Calculated properties

## monoclinic Ba(O2)2 in C2
r2SCAN results
field gradient Vzz (Ba): -10.1 ×10²¹ V/m²
field gradient's asymmetry (Ba): 0.46
quadrupole coupling size (Ba): 57.5 MHz
highest NQR line (Ba): 29.8 MHz

## delafossite CuRhO2 in R-3m
r2SCAN results
mean Bader charge (Cu): 0.61 e
mean Bader charge (Rh): 1.36 e
mean Bader charge (O): -0.99 e

## K3Ac2InS6 in C2/m
r2SCAN+rVV10 results
nearest neighbours (In–S): 2.72 Å
nearest neighbours (Ac–S): 2.98 Å
nearest neighbours (K–S): 3.16 Å

## monoclinic Tl2Ag2HfTe4 in C2/m
r2SCAN shifted to the HSE06 gap+SOC results
calculated onset above band gap: 0.05 eV
onset of direct absorption at 10 per μm: 1.63 eV
direct absorption at 589 nm: 35 per μm
efficiency of an ideal solar cell 0.5 μm thick by direct absorption: 15.9 %

## Ag8InGa2 in C2/m
r2SCAN results
interband ε2 (3 eV): 7.1
interband ε2 (5 eV): 3.5

## BaPd2InSb in P4/nmm
r2SCAN results
mean Bader basin volume (Ba): 26.2 Å³
mean Bader basin volume (Pd): 23.5 Å³
mean Bader basin volume (In): 23.2 Å³
mean Bader basin volume (Sb): 26.2 Å³

## hexagonal tungsten bronze-type AlF3
r2SCAN shifted to the HSE06 gap results
refractive index at long wavelengths: 1.33
electronic permittivity: 1.77
refractive index at 589 nm: 1.33
birefringence at long wavelengths: 0.001
birefringence at 589 nm: 0.001
Abbe number: 150
observed: AlF3 (R-3c): refractive index = 1.38 (at 589 nm)

## orthorhombic Fr(NH3)NH2 in Pnma
r2SCAN results
field gradient Vzz (Fr): -13.8 ×10²¹ V/m²
field gradient's asymmetry (Fr): 0.08

## trigonal LiLaBe2H8 in P-3
r2SCAN results
electron effective mass: 1.60 electron masses

## tetragonal LaIr2Zn4 in P42/mnm
r2SCAN results
calculated band gap: 0.0 eV

## ZrVPt6 in P4/mmm
r2SCAN results
formation energy: -0.8 eV per atom

## tetragonal BaPtGa3 in I4mm
r2SCAN results
volume: 22 Å³ per atom

## orthorhombic CsAuSe in Cmcm
r2SCAN+SOC results
valence spin splitting: 0.00 meV
valence spin splitting coefficient α: 0.00 eV Å
conduction spin splitting: 0.00 meV
conduction spin splitting coefficient α: 0.00 eV Å

## C9H20Cl2N2O5Pt in P-1
r2SCAN+rVV10 results
nearest neighbours (H–O): 0.97 Å
nearest neighbours (N–H): 1.04 Å
nearest neighbours (H–C): 1.08 Å
nearest neighbours (C–O): 1.21 Å
nearest neighbours (N–C): 1.48 Å
nearest neighbours (Pt–O): 1.99 Å

## HfNi6Ga in P4/mmm
r2SCAN results
reflectance (450 nm): 57 %
reflectance (550 nm): 63 %
reflectance (633 nm): 67 %
reflectance (650 nm): 67 %

## monoclinic C14H9BrN4O in C2/m
HSE06 results
calculated least direct gap: 3.64 eV
calculated band gap with spin-orbit coupling: 3.64 eV

## orthorhombic YIrH3 in Cmcm
r2SCAN results
width of hyperbolic range: 2.04 eV
mean interband ε2 from 800 to 2500 nm: 1.8

## tetragonal NbPd2Zn in P4/mmm
r2SCAN results
mean Bader basin volume (Nb): 14.3 Å³
mean Bader basin volume (Pd): 17.2 Å³
mean Bader basin volume (Zn): 11.3 Å³

## orthorhombic Rh4PtGa in Cmmm
r2SCAN results
width of hyperbolic range: 0.00 eV
mean interband ε2 from 800 to 2500 nm: 82

## CuCoPu2O8 in Cmmm
HSE06 results
calculated band gap: 1.8 eV

## rhombohedral ScHf2Ni9 in R-3m
r2SCAN results
states at the Fermi level per eV per atom of its element (Sc 3d): 0.41
states at the Fermi level per eV per atom of its element (Hf 5d): 0.44
states at the Fermi level per eV per atom of its element (Ni 3d): 0.81

## Ca(OH)2 in C2/c
r2SCAN results
elastic constant (C44): 28.9 GPa
elastic constant (C55): 32.9 GPa
elastic constant (C66): 35.8 GPa
elastic constant (C15): -2.7 GPa
elastic constant (C25): -8.1 GPa
elastic constant (C35): -8.1 GPa

## triclinic C13H11Br2NO in P-1
r2SCAN+rVV10 results
hole mass (at 2° from [011]): 4.4 m_e
hole mass (at 16° from [11−1]): 5.7 m_e
hole mass (at 19° from [1−11]): 8.1 m_e

## tetragonal La4Co3Ga16 in P4/mmm
r2SCAN results
mean Bader basin volume (La): 20.9 Å³
mean Bader basin volume (Co): 15.0 Å³
mean Bader basin volume (Ga): 19.0 Å³